r²SCAN+rVV10 predicts that the reaction Mo(CO)6 → Mo(CO)5* + CO at a full inhibitor layer of butylamine (bound by BuNH2 → C4H11N*; 1.7 per nm²), less one molecule per cell, on a-Si3N4 with 4.3 NH2/nm² and 4.3 NH/nm² (in-plane cell area 1.16 nm²) (remark: one patch of a glass that a learned potential made; the slab has a lower form) has a Bader charge of the reacting N atom at the transition state of -1.54 e, a Bader charge of the reacting Mo atom at the transition state of 1.46 e and a Bader charge of the reacting C atom at the transition state of 1.14 e.